Computed values

When Fr₆H₂BrCl₃ (space group #8) is calculated with hybrid DFT (HSE06), the alloy formation enthalpy from the P3̄m1 parent compounds Fr₃HCl₂ and Fr₃HBr₂ is 1.304 meV per atom.